| formula | symmetry | case | functional | remark | surface energy [J/m2] | experimental value |
|---|---|---|---|---|---|---|
| hexagonal O6Sn3W (11-20) surface | P6_3, No. 173 | - | r2SCAN+rVV10 | - | 0.23 | - |
| tetragonal AuBa8Bi5 (1 1 2) surface | I-4, No. 82 | - | r2SCAN+rVV10 | - | 0.59 | - |
| brookite (titanium dioxide) | - | (0 3 1) surface plane | DFT-r2SCAN | - | 0.98 | TiO2 (brookite, Pbca): mean surface energy = 1 J/m² (calorimetry) |
| Na2LiBe2F7 | P-421m | (001) surface | DFT-r2SCAN | - | 0.45 | - |
| hcp silver (10-10) surface | P6_3/mmc, No. 194 | - | DFT-r2SCAN | - | 0.95 | Ag (Fm-3m): mean surface energy = 1.12 J/m² (at the melting point) |
| Ag2HgGeSe4 | I-42m | (001) surface | DFT-r2SCAN | - | 0.22 | - |
| Tl2MnSnTe4 | I-42m | (110) surface | DFT-r2SCAN | - | 0.15 | - |
| rhombohedral AsInTeZn (01-12) surface | R3m, No. 160 | - | DFT-r2SCAN | may be polar | 0.64 | - |
| GaAlN2 | Pna21 | (110) surface | r2SCAN+rVV10 | - | 2.40 | - |
| orthorhombic ordered Mg0.5Cd0.25Zn0.25S (1 1 0) surface | Pmn2_1, No. 31 | - | r2SCAN+rVV10 | - | 0.66 | - |
| CoRu3 | P63/mmc | (20-21) surface | DFT-r2SCAN | - | 2.89 | - |
| monoclinic ordered Hg0.5Cd0.5Te0.25Se0.75 (1 0 -1) surface | C2, No. 5 | - | r2SCAN+rVV10 | - | 0.36 | - |
| orthorhombic Nb6O16Sr (0 3 1) surface | Amm2, No. 38 | - | DFT-r2SCAN | - | 0.95 | - |
| orthorhombic BaNiO5Tm2 (0 1 1) surface | Immm, No. 71 | - | r2SCAN+U | - | 1.23 | - |
| cubic La3NSn (1 0 0) surface | Pm-3m, No. 221 | - | DFT-r2SCAN | - | 0.81 | - |
| orthorhombic In3Sc3Zr2 (0 0 1) surface | Immm, No. 71 | - | DFT-r2SCAN | - | 1.03 | - |
| ScAlO3 perovskite | Pnma | (112) surface | DFT-r2SCAN | - | 1.67 | - |
| monoclinic ordered CdGeAs1.5P0.5 (2 1 0) surface | C2, No. 5 | - | DFT-r2SCAN | - | 0.63 | - |
| orthorhombic Al3Sc7 (1 2 1) surface | Immm, No. 71 | - | DFT-r2SCAN | - | 1.35 | - |
| monoclinic MoPd7 (1 1 2) surface | C2/m, No. 12 | - | DFT-r2SCAN | - | 1.72 | - |
| ZrPtSn | F-43m | (331) surface | DFT-r2SCAN | may be polar | 1.94 | - |
| hexagonal MgN3Nb2 (11-20) surface | P6_3/mcm, No. 193 | - | DFT-r2SCAN | - | 2.32 | - |
| orthorhombic Ni3S8Ta2 (1 1 0) surface | Pbam, No. 55 | no spin | DFT-r2SCAN | - | 0.19 | - |
| L12 Pd3Ti (2 2 1) surface | - | - | DFT-r2SCAN | - | 1.95 | - |
| orthorhombic Er3GaS6 (1 1 0) surface | Cmc2_1, No. 36 | - | r2SCAN+rVV10 | - | 0.79 | - |
| rhombohedral potassium hexafluororuthenate(V) (KRuF6) | R-3m, No. 166 | (10-14) surface plane | DFT-r2SCAN | - | 0.16 | - |
| trigonal Ca9O2Pb3 (01-12) surface | P-3m1, No. 164 | - | DFT-r2SCAN | - | 0.78 | - |
| MnFe8 | I4/mmm | (332) surface | DFT-r2SCAN | - | 2.49 | - |
| monoclinic Cr2FeSe4 (1 0 0) surface | C2/m, No. 12 | - | DFT-r2SCAN | - | 0.56 | - |
| Sc2Zr3N4 | C2/m | (20-3) surface | DFT-r2SCAN | - | 1.55 | - |
| Na2MgHf(PO4)2(SO4) | Cc | (10-1) surface | DFT-r2SCAN | - | 0.70 | - |
| hexagonal GaNbNi2 (21-30) surface | P6_3/mmc, No. 194 | - | DFT-r2SCAN | - | 2.43 | - |